Calculated properties

VMnRuCo (space group F-43m), (110) surface, 6.2 Å film / LDA (remark: doubtful) / net spin moment 0.96 Bohr magnetons per atom
PdNiIn4 (space group No. 69), neutral native In interstitial, 24-atom supercell / r²SCAN / DOS within ~0.4 eV of EF 0.403 states/eV per atom
Ruddlesden-Popper Ba2ZrO4, substitutional Ga on the Zr site, substitution level 1/5 / PET-OMat-S+D3(BJ) (machine-learned potential) / substitution energy 6.12 eV
CsRbNa2S2 (space group P4mm), Li substituting for Na, 1 in 8 / r²SCAN / lattice parameter a 4.724 angstrom / cell length c 7.704 angstrom / average of the 4 shortest interatomic distances from the doping site 2.706 angstrom / lattice volume change on a per-atom basis -1.647 %
Sc2InSe(11-20) (space group No. 166), 7.3 Å slab / HSE06 / vacuum work function 3.27 eV
YS2 (space group P21/c) / PBEsol (remark: without LO-TO splitting) / maximum zone-center phonon frequency (no LO-TO splitting) 365 1/cm
MoNiAu2 (space group No. 99), neutral Ni on the Au site (next to 8 Au and 4 Ni), 32-atom supercell / r²SCAN / DOS within ~0.4 eV of EF 0.710 states/eV per atom
Pd25Ge9 (space group P-3), Si substituting for Ge (8-fold site), 1 in 9 / PET-OMat-S (machine-learned potential) / substitution energy -0.55 eV
Ti5In6 (space group Immm), (001) surface, 6.6 Å film / r²SCAN / ⟨dNN⟩ 2.857 angstrom / distance between the top and bottom atomic planes of the slab 5.183 angstrom / shortest interatomic contact 2.813 angstrom
Fe2CoPtB2 (space group No. 42), neutral missing B atom, 36-atom cell, μi = μi(pure element) / r²SCAN (remark: doubtful) / energy of formation 0.38 eV
Ta2VMo3 (space group P4/mmm) / HSE06 / calculated band gap Eg 0.00 eV
Hf3NbAl2C2 (space group No. 156), substitutional Ge on the Al site (next to 6 Al, 3 Hf and 3 Nb), substitution level 1/8 / MS-B86bl / DOS within ~0.4 eV of EF 0.308 states/eV per atom
LaPt2Zn3 (space group No. 191), substitutional Ag on the Zn site, substitution level 1/18 / HISS / DOS within ~0.4 eV of EF 0.337 states/eV per atom
SrAgAuSnS4 (space group No. 5) / HSE06 / directional harmonic mean hole mass ⟨1/mh*⟩⁻¹ 0.494 m_e / ΔH_mix relative to SrAu2SnS4 (I222) and SrAg2SnS4 (I222) 3.972 meV per atom
SrZn5 (space group No. 191), substitutional Pd on the Zn site (6-fold site), substitution level 1/30 / r2SCAN+SOC / substitution energy -0.80 eV
ScCuSe2, film, in (110) orientation,, thickness t ≈ 11 Å (ordered-cell indices), Te substitution at the outermost Se sites / LDA / ionisation energy 5.28 eV
mercury selenide (HgSe), neutral missing Hg atom in a sheet, 32-atom supercell / r2SCAN+rVV10 / ionisation energy 5.57 eV
Mg2NiS4 (space group No. 65) / BEEF-vdW / ΔEf -0.91 eV per atom
B4P2AsSb(11-20) (space group No. 160), 8.4 Å slab / LDA (remark: doubtful: it includes the strain energy of another functional's geometry) / surface energy per unit area 1.60 J m⁻²
TaNi5 (space group C2/m), (100) surface, 3.8 Å film / EAM (force field) / surface energy per unit area 2.04 J m⁻²
Sc3In2Al (space group No. 123), substitutional Ge on the In site, substitution level 1/8 / SevenNet-l3i5 (machine-learned potential) / substitution energy -0.39 eV
Ta6Ru5Rh, film, in (100) orientation,, t_film ≈ 12 Å, surface ∥ parent {110}_tet, Mn replacing the outermost Ru / PBEsol / net spin moment 0.30 Bohr magnetons per atom
K2TlFeO4 (space group I-4) / PBEsol (remark: not the ground state) / atomic volume 17.2 Å³ per atom
C49-titanium disilicide(1 1 0), 6.8 Å slab / HSE12s (remark: doubtful) / DOS within ~0.2 eV of EF 0.361 states/eV per atom
Nb5Mo4Ru (space group No. 123) / GAM (remark: doubtful: it includes the strain energy of another functional's geometry) / ΔEf -0.16 eV per atom
barium vanadium sulfide (BaVS3) (space group No. 20), (1 1 0) surface plane, 5.7 Å slab / PBEsol / vacuum work function 3.41 eV
Zr2RuOsFe2Sn2 (space group No. 111) / r2SCAN+rVV10 / atomic volume 15.8 Å³ per atom
InGaSe3 (space group No. 36), 2D form, 2 monolayers / N12 / electron affinity χ 4.70 eV
alpha-TiAu, substitutional Pt on the Ti site, substitution level 1/16 / PET-OMat-S (machine-learned potential) / substitution energy 0.33 eV
CuAs2Se (space group No. 156) / OFR2 / DOS within ~0.2 eV of EF 0.413 states/eV per atom / mean Fermi speed 5.325 10⁵ m/s
Ba2CuAgAs2 (space group Amm2) / PET-MAD-S 1.6 (machine-learned potential) / Voigt–Reuss–Hill shear modulus 18.69 GPa / VRH-averaged elastic modulus E 48.49 GPa / highest phonon frequency at q = 0 for the cell used in the calculation 302.3 1/cm / ν (Hill average) 0.297 / longitudinal sound velocity vl (polycrystalline) 3.477 km s⁻¹ / S-wave velocity of the polycrystalline material 1.869 km s⁻¹
SbAlTe3(1 0 0) (space group No. 2), 8.1 Å slab / N12-SX / calculated Eg (direct) 1.828 eV